[HISS] interstitial hydrogen near the interfaces of SiO2 with the two polar faces of GaN, 1.5 Å into the amorphous SiO2 from interface 1, the Ga face, (0001), of GaN against SiO2, bonded to 1 O at charge +1, bonded to 1 Ga at charge -1 (remark: one site in one model; shallow levels aren't counted): stable defect charge at EF − EV = 0, with EV that of GaN = 1 e, stable charge state at the CBM of GaN = -1 e
[HSE06] Si on Ga's site with added H near the interface of Al2O3 on GaN(0001), interface 1 (Al2O3 on Ga-polar GaN(0001)), 3.5 Å into the GaN (remark: one site in one model; shallow levels aren't counted; the passivant doesn't stay bonded at the defect; its depth differs with its charge): stable defect charge at EF − EV = 0, with EV that of GaN = 2 e, stable charge state at the CBM of GaN = 0.00 e
[TASK] near-interfacial oxygen vacancy in the Al2SiO5/GaN(0001) system, 1.1 Å into a-Al2SiO5, interface 2 = N-face (000-1) GaN in contact with Al2SiO5, site bonded to 2 Al + 1 Si (remark: one site in one model; shallow levels aren't counted; a lower structure may be missing): stable defect charge at EF − EV = 0, with EV that of GaN = 2 e, stable charge state at the CBM of GaN = 0.00 e
[r2SCAN] near-interfacial nitrogen vacancy in the Si3N4/GaN(1-100) system, 1.3 Å deep in the a-Si3N4 layer measured from interface 2, bonded to 3 Si (remark: one site in one model; shallow levels aren't counted; the defect moves or rebonds away from this site): stable defect charge at EF − EV = 0, with EV that of GaN = 3 e, stable charge state at the CBM of GaN = 1 e
[r2SCAN] N vacancy near the interface of pseudomorphic Al0.5Ga0.5N on GaN(0001), 6.0 Å into Al0.5Ga0.5N from interface 1, Ga-face GaN (0001) / Al0.5Ga0.5N, mixed 2 Al, 2 Ga coordination (remark: one site in one model; shallow levels aren't counted): stable defect charge at EF − EV = 0, with EV that of GaN = 3 e, stable charge state at the CBM of GaN = 1 e
[TASK] C_N point defect near the interface of a coherent Al0.25Ga0.75N epilayer on GaN(0001), interface 1 (Al0.25Ga0.75N on Ga-polar GaN(0001)), 4.2 Å into the GaN (remark: one site in one model; shallow levels aren't counted): stable defect charge at EF − EV = 0, with EV that of GaN = 0.00 e, stable charge state at the CBM of GaN = -1 e
[r2SCAN] an O vacancy near the interface of HfO2 on GaN(0001), 2.1 Å into the amorphous HfO2 from interface 2, the N face, (000-1), of GaN against HfO2, at a site bonded to 3 Hf (remark: one site in one model; shallow levels aren't counted; a lower structure may be missing): stable defect charge at EF − EV = 0, with EV that of GaN = 2 e, stable charge state at the CBM of GaN = 0.00 e